| Crystal | Space group | System | Functional | Remark | Result |
|---|---|---|---|---|---|
| 4H-SiC | P63mc | Mg–P defect pair (Mg_Si–P_C), in its lowest form at each charge | HSE06 | not checked against measurements | E_f(strained) − E_f(unstrained) for q = -1 at EF = E_VBM, hydrostatic ΔV/V0 = -1.5% 395 meV; E_f(strained) − E_f(unstrained) for q = -1 at EF = E_VBM, hydrostatic ΔV/V0 = +1.5% -388 meV; ΔE_form (-2% biaxial strain, (001) plane, q = -1, EF at VBM) 1041 meV; ΔE_form (+2% biaxial strain, (001) plane, q = -1, EF at VBM) -1187 meV; E_form(ε = -1%) − E_form(ε = 0), uniaxial σ ∥ [100], q = -1, EF = EV, lowest-energy orientation 149 meV; E_form(ε = +1%) − E_form(ε = 0), uniaxial σ ∥ [100], q = -1, EF = EV, lowest-energy orientation -258 meV |
| zincblende AlAs | - | Ti at the Al position, in its lowest form at each charge | HSE06 | not checked against measurements | E_f(strained) − E_f(unstrained) for q = -1 at EF = E_VBM, hydrostatic ΔV/V0 = -1.5% 66 meV; E_f(strained) − E_f(unstrained) for q = -1 at EF = E_VBM, hydrostatic ΔV/V0 = +1.5% -67 meV; formation energy shift for q = -1 at EF = EV under -2% in-plane biaxial strain on (001), energetically preferred orientation 4 meV; formation energy shift for q = -1 at EF = EV under +2% in-plane biaxial strain on (001), energetically preferred orientation -233 meV; E_form(ε = -1%) − E_form(ε = 0), uniaxial σ ∥ [110], q = -1, EF = EV, lowest-energy orientation -41 meV; E_form(ε = +1%) − E_form(ε = 0), uniaxial σ ∥ [110], q = -1, EF = EV, lowest-energy orientation -56 meV |